Calculated properties

Ga5AlN6 (Pmm2, No. 25), neutral gallium vacancy (site 2 of 3), supercell of 48 atoms; r²SCAN+D4; net spin moment of the cell 3 μB; largest spin moment on one atom 0.577 μB
CaMg8Pd4 (C2/m, No. 12), substitutional titanium impurity at the calcium site, site fraction 1/4; GGA-PBEsol; density of states within about 0.4 eV of the Fermi level 0.448 states/eV per atom; spin polarisation near the Fermi level 5.68 %; net spin moment of the cell 2.374 μB; largest spin moment on one atom 1.635 μB
Ti6C2O (P4_2/mnm, No. 136), (001) face, 18.3 Å thick film; HSEsol; density of states within about 0.2 eV of the Fermi level 0.433 states/eV per atom
Mg2Ti3In (Amm2, No. 38); vdW-DF; density of states within about 0.4 eV of the Fermi level 1.064 states/eV per atom
Sr2Fe3O3S2 (Pbam), neutral Sr vacancy, 40-atom cell; DFT-LDA; density of states within about 0.4 eV of the Fermi level 0.671 states/eV per atom; spin polarisation near the Fermi level -33.87 %; net spin moment of the cell 41.98 μB; largest spin moment on one atom 3.180 μB
β-molybdenum disilicide (P6_222, No. 180), substitutional titanium impurity at the silicon site, site fraction 1/18; r²SCAN; lattice constant a 4.607 Å; lattice constant c 6.607 Å; mean distance from the doped site to its 10 nearest neighbours 2.656 Å; change in volume per atom 1.476 %
Cd3SSeTe (Pm), neutral Te interstitial, 24-atom cell; DFT-LDA; theoretical widest gap near the Fermi level 0.321 eV; theoretical gap between filled and empty levels 0.321 eV
NaLi4NBr2 (R-3m, No. 166), (11-20) face, 5.7 Å thick film; MGGAC; electron affinity 1.1 eV
La2Cu9Mn3P7 (P-6, No. 174), substitutional antimony impurity at the phosphorus site (next to 3 Cu and 6 Mn), site fraction 1/14; r²SCAN (remark: not the ground state); lattice constant a 9.698 Å; lattice constant c 3.915 Å; mean distance from the doped site to its 9 nearest neighbours 2.747 Å; change in volume per atom 2.081 %
CsRbPdH4 (P-4n2); WC; mean electron effective mass 1.13 m_e
GeBiSbTe4 (Cm, No. 8); LC-ωPBE (remark: doubtful: it includes the strain energy of another functional's geometry); energy of mixing from GeSb2Te4 and GeBi2Te4 in the R3m structure -7.747 meV/atom
Te2SeSO8 (Cm); WC (remark: doubtful: it includes the strain energy of another functional's geometry); formation energy -0.9 eV/atom
AgGa2AsSe2 (F222); GGA-PBEsol; bulk modulus 62 GPa
LaYFe2CGe2 (Cm, No. 8), (010) face, 8.0 Å thick film; HSE (remark: doubtful: it includes the strain energy of another functional's geometry); surface energy 1.1 J/m2
CuAsO4 (C2/c), N substituting for O (site 2 of 2), 3.12% N; LDA+U; net spin moment of the cell 1 μB; largest spin moment on one atom 0.836 μB
BaIr2In5 (Immm, No. 71); GGA-PBEsol; lowest optical phonon at the zone centre (negative if imaginary) 42.98 cm⁻¹
TiNb3 (Fm-3m, No. 225); HSE03; density of states within about 0.4 eV of the Fermi level 1.467 states/eV per atom
Ru2NiAl3 (P4/mmm, No. 123); PET-OMat-S (machine-learned potential); volume 13 Å³/atom
LaY4Ag (P4/mmm, No. 123); mBEEF; density of states within about 0.4 eV of the Fermi level 1.433 states/eV per atom
Ca2Zn3Ga4Sn (C222, No. 21), substitutional cadmium impurity at the zinc site (8-fold site), site fraction 1/9; r²SCAN+SOC; density of states within about 0.4 eV of the Fermi level 0.232 states/eV per atom
ZrTi5Fe4Cu2 (I4/mmm, No. 139); GGA-PBEsol; reflectance at 589 nm 54.10 %; refractive index at 589 nm 3.705; extinction coefficient at 589 nm 3.186; refractive index at 193 nm 0.851; extinction coefficient at 193 nm 2.400
Ti2Se3 (R-3); HSE (remark: doubtful: it includes the strain energy of another functional's geometry); formation energy -1.3 eV/atom
Y3C2 (R-3m, No. 166), (11-20) face, 7.2 Å thick film; AM05; density of states within about 0.2 eV of the Fermi level 0.368 states/eV per atom
RbKAuSb (Amm2, No. 38); r²SCAN; lattice constant a 6.778 Å; lattice constant b 10.76 Å; lattice constant c 7.920 Å
Rh3Cu4 (I4/mmm, No. 139), substitutional silver impurity at the rhodium site (next to 8 Cu and 4 Rh), 16.7% Ag doping; WC; density of states within about 0.4 eV of the Fermi level 0.794 states/eV per atom
Fr2PdSe2 (Immm, No. 71), substitutional chlorine impurity at the selenium site, site fraction 1/14; r²SCAN+D3(BJ)-ATM; net spin moment of the cell 1 μB; largest spin moment on one atom 0.451 μB
Ti4CoSn (P4/mcc, No. 124), substitutional indium impurity at the tin site, site fraction 1/4; GGA-PBEsol; density of states within about 0.4 eV of the Fermi level 1.337 states/eV per atom
In2Ga3P4Sb (P1, No. 1); r²SCAN; theoretical gap between filled and empty levels 0.000 eV
Rb2Cd2OSe2 (C2/m, No. 12); GGA-PBEsol; formation energy -1.0 eV/atom
Hf2Ti2SnS10 (C2/m, No. 12), freestanding sheet, 2 monolayers; HSE12s; electron affinity 5.5 eV
LaNiBN (P4/nmm), (100) surface, 5.6 Å film; GGA-PBEsol (remark: doubtful); work function 2.9 eV
SrMg6In2 (P4/mmm, No. 123); MACE-MPA-0 (machine-learned potential); elastic constant C44 22.82 GPa; highest zone-centre vibration of the computed cell 219.1 cm⁻¹; Poisson's ratio (Hill average) 0.312; longitudinal speed of sound in a polycrystal 4.033 km/s; transverse speed of sound in a polycrystal 2.108 km/s; elastic Debye temperature 237.0 K